Al3NPSb (space group Cm), neutral P interstitial, 36-atom cell; PBEsol; density of states within about 0.4 eV of the Fermi level: 0.154 states/eV per atom
hR3-calcium disilicide, Ge dopant on a Si site (Ge<sub>Si</sub>), -1.2% (0001) epitaxial strain, dopant fraction 1/32; r²SCAN (remark: doubtful); density of states within about 0.4 eV of the Fermi level: 0.165 states/eV per atom
WTaS<sub>2</sub>Se<sub>2</sub> (space group P3m1, No. 156); WC; density of states within about 0.4 eV of the Fermi level: 0.351 states/eV per atom
HfTi<sub>2</sub>Ta<sub>3</sub>N<sub>6</sub> (space group Pmm2, No. 25); r²SCAN; density of states within about 0.4 eV of the Fermi level: 0.385 states/eV per atom
ordered Hf<sub>0.5</sub>Zr<sub>0.5</sub>N (space group P-3m1, No. 164); r²SCAN; density of states within about 0.4 eV of the Fermi level: 0.247 states/eV per atom
α-germanium; LDA; density of states within about 0.4 eV of the Fermi level: 0.046 states/eV per atom
NbWSe<sub>4</sub> (space group P-6m2, No. 187), neutral Se-on-W antisite (Se<sub>W</sub>), 24-atom supercell; LDA; density of states within about 0.4 eV of the Fermi level: 0.542 states/eV per atom
TaRu<sub>2</sub>Al (space group P4/mmm, No. 123), Ge dopant on an Al site (Ge<sub>Al</sub>), with 25% germanium; PBE (remark: doubtful); density of states within about 0.4 eV of the Fermi level: 0.432 states/eV per atom
Pb4Sb (space group P-1), Al substituting for Pb (next to 10 Pb and 2 Sb), 1 in 28; PBEsol (remark: doubtful: the cells may differ in a second way, such as a distortion that only some of them made, so their differences needn't come from the stated change); density of states within about 0.4 eV of the Fermi level: 0.544 states/eV per atom
FeCo<sub>3</sub>Ni<sub>3</sub>Ge (space group P4mm, No. 99), Al dopant on a Fe site (Al<sub>Fe</sub>), on 1 of 4 sublattice sites; r²SCAN; density of states within about 0.4 eV of the Fermi level: 0.667 states/eV per atom; spin polarisation near the Fermi level: -55.08 %; net spin moment of the cell: 32.53 μB; largest spin moment on one atom: 3.024 μB
WMoCuAl<sub>5</sub> (space group P4/mmm, No. 123), neutral vacancy on the Cu sublattice (V<sub>Cu</sub>), 32-atom supercell; PBE; density of states within about 0.4 eV of the Fermi level: 0.209 states/eV per atom
ordered PtS<sub>0.5</sub>SeTe<sub>0.5</sub> (space group Pm, No. 6), As dopant on a Te site (As<sub>Te</sub>), with 12.5% arsenic; r²SCAN; density of states within about 0.4 eV of the Fermi level: 0.233 states/eV per atom
Ru<sub>7</sub>Rh<sub>3</sub> (space group P3m1, No. 156), Fe dopant on a Rh site (Fe<sub>Rh</sub>) (site 2 of 3), with 16.7% iron; PBEsol; density of states within about 0.4 eV of the Fermi level: 0.979 states/eV per atom; spin polarisation near the Fermi level: 0.10 %
FeIn<sub>2</sub>O<sub>4</sub> (space group Fd-3m, No. 227); PBE (remark: doubtful); density of states within about 0.4 eV of the Fermi level: 0.429 states/eV per atom; spin polarisation near the Fermi level: -94.01 %
SnCuO2 (space group P4mm); PBE+D3(BJ) (remark: doubtful); density of states within about 0.4 eV of the Fermi level: 0.397 states/eV per atom
InGaSe<sub>3</sub> (space group R32, No. 155), Si dopant on a Ga site (Si<sub>Ga</sub>), on 1 of 6 sublattice sites; r²SCAN; density of states within about 0.4 eV of the Fermi level: 0.175 states/eV per atom